Calculated properties

Zr8N5 in P-4m2, (201) surface by r²SCAN -> surface energy 2.01 J/m²
Ti2Mo2C3 in C2/m, (001) surface by r²SCAN -> surface energy 2.58 J/m²
neodymium scandate(120) in Pnma by r²SCAN -> surface energy 1.61 J/m²
Ag3Bi4O12(211) in Im-3 by r2SCAN+rVV10 -> surface energy 1.01 J/m²
ordered Ba0.5Ca0.5TiO3(101) in P4/mmm by r²SCAN -> surface energy 1.16 J/m²
ScW2(331) in Fd-3m by r²SCAN -> surface energy 2.64 J/m²
KSbS2(100) in P2_1/c by r2SCAN+rVV10 -> surface energy 0.27 J/m²
Ca2VO3(10-12) in P-3m1 by r2SCAN+U -> surface energy 0.92 J/m²
orthorhombic Naples yellow(011) in Ima2 by r²SCAN (remark: may be polar) -> surface energy 1.01 J/m²
Fe8Ga2Si(40-3) in C2/m by r²SCAN -> surface energy 1.97 J/m²
perovskite holmium scandate(100) by r²SCAN -> surface energy 1.47 J/m²
Zr3Al2N in P4132, (111) surface by r²SCAN -> surface energy 1.87 J/m²
Cu2CdGeTeSe3 in Cm, (100) surface by r2SCAN+rVV10 (remark: may be polar) -> surface energy 0.57 J/m²
TiTe4(111) in P4/mcc by r2SCAN+rVV10 -> surface energy 0.38 J/m²
ZnSiAsP(102) in I2_12_12_1 by r2SCAN+rVV10 -> surface energy 1.04 J/m²
Sc4MgIn3(101) in I4/mmm by r²SCAN -> surface energy 1.12 J/m²
Sc4Zn(20-1) in C2/m by GGA-PBEsol -> surface energy 1.33 J/m²
CuGeON in Pmc21, (111) surface by r²SCAN (remark: may be polar) -> surface energy 1.32 J/m²
CuInSnSe4(101) in Imma by r²SCAN -> surface energy 0.37 J/m²
NdAg8Zn4(111) in I4/mmm by r²SCAN -> surface energy 1.08 J/m²
Bi2Ir2O7 in Fd-3m, (110) surface by r²SCAN -> surface energy 1.28 J/m²
TmMn6Al6(121) in Imm2 by r²SCAN -> surface energy 1.75 J/m²
LuMoO4 in C2/c, (010) surface by r²SCAN -> surface energy 0.85 J/m²
Y2Cu2Se(0001) in R-3m by r2SCAN+D4 -> surface energy 1.11 J/m²
B2 ScPt(221) by r²SCAN -> surface energy 1.43 J/m²
Zr5Cu6(111) in Cmmm by r²SCAN -> surface energy 1.68 J/m²
Rh4SnSb12(100) in Im-3 by r²SCAN -> surface energy 0.64 J/m²
Ta2V3Si(21-30) in P6_3/mmc by r²SCAN -> surface energy 2.82 J/m²
Zr2CuSi4(041) in Cmcm by r²SCAN -> surface energy 1.74 J/m²
Ca3Sn2O7(100) in Cmc2_1 by r²SCAN -> surface energy 0.96 J/m²
Be2SnSiP4 in I-4, (001) surface by r²SCAN -> surface energy 1.21 J/m²
orthorhombic MnCoSi(112) in Pnma by r²SCAN -> surface energy 2.07 J/m²